At the r2SCAN with a full core hole level, an O atom (neighbours Ga at 1.89 Å (which has 4 O), Ga at 1.96 Å (4 O), Ga at 2.01 Å (4 O); 1.77 Å from the defect) at an O vacancy (charge +2; the missing O was bonded to 2 Ga and 1 Zn; nearest metals Ga at 1.8 Å, Ga at 2.0 Å, Zn at 2.3 Å, Zn at 3.0 Å and Zn at 3.7 Å) in InGaZnO4 in a low-density amorphous state at 5.24 g/cm³ (remark: such values missed their lab check; a learned potential made the glass; includes a lasting rearrangement of the glass) shows an O K-edge absorption onset shift relative to the same atom without the defect of 0.19 eV and a change in oxygen K-edge X-ray absorption centroid energy from that of the same atom without the defect of -0.27 eV. At the DFT (r2SCAN) level, the point defect Si_Al in C16 CuAl2 (remark: not checked against measurements) shows a relaxation volume of -1.7 Å^3, a slope of the defect formation energy versus biaxial strain in the (001) plane (tensile positive) of 50 meV/% and a strain derivative of the defect formation energy under uniaxial tension along [100] of 16 meV/%.